Simulation summary

Zr2Sn2S3Se5 (P1), Br substituting for Se (site 4 of 5), 1 in 10 by vdW-DF (remark: doubtful: it includes the strain energy of another functional's geometry) => substitution energy -0.61 eV